Calculations on the (10-10) surface of AuSn2Sb (space group R-3m) (4.8 Å film) with DFT (PBEsol) yield a N(E) within ~0.2 eV of EF of 0.342 states/eV per atom.
With DFT (r2SCAN), we obtain for a neutral yttrium vacancy in YZnAsO (space group R-3m) (simulation box of 32 atoms) an average outward relaxation of the first-neighbor shell around the defect of 0.289 Å and a displacement d_max of the most displaced host atom of 0.335 Å.
Experimentally, MgTiO3 (R-3) has a formation enthalpy of -1572.6 kJ/mol (geikielite, 298.15 K). With MACE-MPA-0 (machine-learned potential), we obtain for geikielite (MgTiO3) (space group R-3) a ΔEf of -3.12 eV/atom.
With DFT (r2SCAN), we obtain for a gallium atom occupying a germanium lattice site in L12 Ni3Ge (space group Pm-3m) (25% Ga doping) an a of 3.534 Å, an average of the 12 shortest interatomic distances from the doping site of 2.502 Å and a lattice volume change on a per-atom basis of 0.026 %.
Calculations on a (110) film of W5As4 (approx. thickness 14 Å, Bi instead of the outermost As) with mBEEF yield a work function Φ of 4.10 eV.
Calculations on the (001) surface of BaCuGa2 (space group Cmcm) (14.2 Å film) with DFT (PBEsol) yield a surface energy σ of 0.93 J/m².
With vdW-DF-C09, we obtain for the (0001) surface of Ti6Al2O (space group P-3m1) (18.5 Å film) (remark: doubtful: it includes the strain energy of another functional's geometry) a surface energy σ of 2.66 J/m².
With hybrid DFT (HSE06), we obtain for a cadmium atom occupying a scandium lattice site in ordered Sc0.4In0.4Ga0.2N (space group Immm) (1 out of 6) (remark: doubtful: it includes the strain energy of another functional's geometry) a substitution energy of 6.96 eV.
With optB86b-vdW, we obtain for a gallium atom occupying a molybdenum lattice site in scheelite-type BaMoO4 (25% Ga doping) a cell spin magnetic moment of 3 μ_B and a largest atomic spin magnetic moment of 0.590 μ_B.
Calculations on CoPdSb2 (space group P-3m1) with DFT (PBEsol) yield a volume per atom of 18.1 Å^3/atom.
Calculations on an aluminum atom occupying a tin lattice site in TiSnTaSe6 (space group P3m1) (1 out of 4) with DFT (r2SCAN) (remark: doubtful: it includes the strain energy of another functional's geometry) yield a substitution energy of -1.16 eV.
With DFT (r2SCAN), we obtain for Ge substituting for In (next to 4 Sb) in InAlPSb (space group R3m) (1 in 8) an a of 4.196 Å, a unit-cell parameter c of 42.33 Å, an average of the 4 shortest interatomic distances from the doping site of 2.671 Å and a lattice volume change on a per-atom basis of -1.696 %.
Calculations on a neutral lead-on-tellurium antisite defect in ordered PbS0.5Se0.25Te0.25 (space group R-3m) (simulation box of 32 atoms) with DFT (PBEsol) yield a theoretical E_LUMO − E_HOMO of 0.000 eV.
With vdW-DF, we obtain for a (010)-oriented surface of LaTaN2O (space group Pbcm) (8.4 Å thick layer) an electron affinity χ of 3.16 eV.
With DFT (r2SCAN), we obtain for a (010)-oriented surface of Ir2S3 (space group Pbcn) (12.0 Å thick layer) an electron affinity χ of 5.30 eV.
Measurements on Al (fcc, Fm-3m) find a work function of 4.41 eV ((001) face). With DFT (PBEsol), we obtain for the (001) surface of Al (space group P4132) (6.9 Å film) a work function Φ of 4.21 eV.
Calculations on a (001)-oriented surface of Au2Cu (space group I4/mmm) (22.9 Å thick layer) with EAM (force field) yield a surface energy σ of 1.15 J/m².
Calculations on the (010) surface of TiWNi2Si2 (space group P21/m) (7.2 Å film) with hybrid DFT (HSE06) yield a work function Φ of 4.65 eV.
With DFT (PBEsol), we obtain for AlIn5P2As3Sb (space group Pm) a ΔEf of -0.20 eV/atom.
Calculations on a neutral indium vacancy (site 4 of 4) in ordered In0.5Ga0.5S0.375Se0.625 (space group P3m1) (simulation box of 48 atoms) with rVV10 yield an average outward relaxation of the first-neighbor shell around the defect of -0.078 Å and a displacement d_max of the most displaced host atom of 0.960 Å.
With DFT (r2SCAN), we obtain for a neutral In vacancy in Mg2Ni3In (space group P63/mmc) (36-atom cell) an average outward relaxation of the first-neighbor shell around the defect of -0.102 Å and a displacement d_max of the most displaced host atom of 0.124 Å.
Calculations on a neutral silver vacancy in KAgCl3 (space group C2/c) (simulation box of 30 atoms) with PBE0-1/3 (remark: doubtful) yield a cell spin magnetic moment of 1 μ_B and a largest atomic spin magnetic moment of 0.321 μ_B.
Calculations on a sodium atom occupying a bismuth lattice site in trirutile MgBi2O6 (1 out of 8) with vdW-DF2 yield a cell spin magnetic moment of 3.994 μ_B and a largest atomic spin magnetic moment of 0.548 μ_B.
With SevenNet-l3i5 (machine-learned potential), we obtain for Mn6Fe6Pt2CoNi (space group I4mm) a volume per atom of 12.0 Å^3/atom.
With hybrid DFT (HSE06), we obtain for a (100)-oriented surface of antiperovskite Sr3GeO (space group Pnma) (3.5 Å thick layer) a theoretical band-gap energy of 0.35 eV.
With HISS, we obtain for a (100)-oriented surface of Pt4Pd4Bi (space group I4/mmm) (16.9 Å thick layer) a work function Φ of 4.94 eV.
With PET-OMat-S (machine-learned potential), we obtain for Ni substituting for Cu in V3Cu2 (space group I4/mmm) (1 in 10) a substitution energy of -0.46 eV.
With DFT (PBEsol), we obtain for a (110)-oriented surface of RuWO5 (space group Pmma) (6.7 Å thick layer) a surface energy σ of 1.66 J/m².
Calculations on ZnB2C8N8 (space group P-3m1) with DFT-LDA (remark: doubtful: it includes the strain energy of another functional's geometry) yield a ΔEf of 0.27 eV/atom.
With DFT (r2SCAN), we obtain for Cs2NaMnH6 (space group P-3m1) a theoretical band-gap energy of 0.73 eV.
Calculations on a neutral lithium-on-sodium antisite defect in ordered KNa0.5Li0.5Te (space group P-4m2) (48-atom cell, chemical potentials of the pure elements) with DFT (PBEsol) yield a ΔEf of -0.38 eV.
Calculations on Os3Pd4 (space group C2/m) with r²SCAN+SOC yield a N(E) within ~0.4 eV of EF of 0.941 states/eV per atom.